Simulation summary

* the gas-phase oxidative addition Pt(CH3)2 + CH3OH → PtH(CH3O)(CH3)2: transition-state theory with Eckart tunneling on PW6B95-D3(BJ)//ωB97X-D3(BJ) (remark: the same calculation in ωB97M-V missed its lab check on rates; may be far slower at low pressure) log10 of the bimolecular rate constant in cm³/(molecule·s) at 100 °C (high-pressure limit) -24.8, log10 of the bimolecular rate constant in cm³/(molecule·s) at 200 °C (high-pressure limit) -22.5, log10 of the bimolecular rate constant in cm³/(molecule·s) at 300 °C (high-pressure limit) -21.0, log10 of the bimolecular rate constant in cm³/(molecule·s) at 400 °C (high-pressure limit) -19.9
* homogeneous gas reaction MoBr4 + H → MoBr3 + HBr (abstraction by H): transition-state theory with Eckart tunneling on r²SCAN-D4//ωB97X-D3(BJ) (remark: not checked against measurements) log10 of the bimolecular rate constant in cm³/(molecule·s) at 100 °C (high-pressure limit) -9.0, log10 of the bimolecular rate constant in cm³/(molecule·s) at 200 °C (high-pressure limit) -9.1, log10 of the bimolecular rate constant in cm³/(molecule·s) at 300 °C (high-pressure limit) -9.2, log10 of the bimolecular rate constant in cm³/(molecule·s) at 400 °C (high-pressure limit) -9.2